wurtzite gallium(III) nitride (P6₃mc), Li_Ga-Sc_Ga complex, charge -1, spin 1/2, about C1 symmetry, nucleus: Li with 4 N at 1.95 to 2.36 Å, part of the defect, 2.36 Å from the atom with the most spin by DD-PBE0 on HSE06 geometries => isotropic ⁷Li hyperfine coupling a -6.50 MHz, axial ⁷Li hyperfine coupling b (A∥ = a + 2b) 2.68 MHz, quadrupole coupling eQVzz/h of ⁷Li -0.36 MHz, net spin on the atom (in its Voronoi cell) 0.021 electrons
pristine anatase TiO₂(101) surface, band of the Mo-O stretch of O bonded to Mo (one mode per cell) at the reacting site after the step MoO2Cl* → MoO2* + Cl* (earlier: MoO2Cl2 dissociates at its bond to Cl), cell covering 1.2 square nanometres by rev-vdW-DF2 (remark: the product may have lower forms) => mean length of the stretching bonds 1.686 Å
a free-standing (010) film of 2 cation layers cut from polar orthorhombic (Pca21) HfO2, polar axis c, with 2 × (O replaced by 2 F) on each face per 26 Å² cell by one-shot HSE06 on r2SCAN+rVV10 orbitals and geometries (remark: this method missed its lab check; it may have no barrier to the lower form; only metastable; the k-mesh can miss a band edge) => ionisation energy (from the bulk band edge, mean of both faces) 10.78 eV
gaseous MoF2, name: molybdenum difluoride by G0W0@ωB97X-D3(BJ)//ωB97X-D3(BJ) (remark: not checked against measurements) => binding energy of occupied level 1 (counted from the highest, with levels of like energy grouped) 9.0 eV, binding energy of occupied level 2 (counted from the highest, with levels of like energy grouped) 9.1 eV, binding energy of occupied level 3 (counted from the highest, with levels of like energy grouped) 10.2 eV, binding energy of occupied level 4 (counted from the highest, with levels of like energy grouped) 14.3 eV, binding energy of occupied level 5 (counted from the highest, with levels of like energy grouped) 14.7 eV, binding energy of occupied level 6 (counted from the highest, with levels of like energy grouped) 15.3 eV
amorphous Ga-Zn oxide (Ga:Zn = 1:1), Ga atom (bonded to 5 O; to 4 O without the defect; 3.56 Å from the defect) at interstitial H (charge -1; as H on metal; nearest metals Zn at 1.6 Å, Zn at 1.7 Å, Ga at 2.8 Å, Ga at 3.3 Å and Zn at 3.4 Å) by HSE06 on r2SCAN geometries (remark: such values missed their lab check; a learned potential made the glass; usually not the lowest form at this charge; includes a lasting rearrangement of the glass) => quadrupole coupling C_Q of ⁷¹Ga -10.4 MHz
Cd-substituted GaSb (F-43m, Ga-site dopant fraction 6.25%, dopant concentration 1.1×10²¹ cm⁻³), ordered neutral dopants, r2SCAN+rVV10 lattice parameters of the pristine host, spin-orbit coupling neglected by r²SCAN (remark: not checked against measurements) => Fermi level below the valence band edge (undoped host with as many holes in rigid bands) 0.388 eV, density of states at the Fermi level (undoped host with as many holes in rigid bands) 4.8e+21 per eV per cm³
bare IrO2(110), etch step CCl4(g) → CCl3 (on 1 Ir) + Cl (on 1 Ir), where the CCl3 is held only through its Cl, with no bond from its C to the surface (CCl4 breaking its C-Cl bond), 1.20 nm² cell by RPBE//r2SCAN+rVV10 (remark: not checked against measurements) => activation barrier (from the adsorbed state) 0.06 eV, transition-state energy (relative to the separated reactants) -0.12 eV, overall barrier (largest rise from any state to a later one) 0.06 eV
migration of the Cl atom deeper into Ru at its (0001) surface, Cl coverage 1.7 nm⁻², inward, lowest-energy surface site → lowest-energy site at 2.15–4.3 Å depth by rev-vdW-DF2 (remark: not checked against measurements; rough, as the saddle is mainly a motion of other atoms; the saddle leads to a state with a displaced host atom) => zero-point correction to the barrier 0.02 eV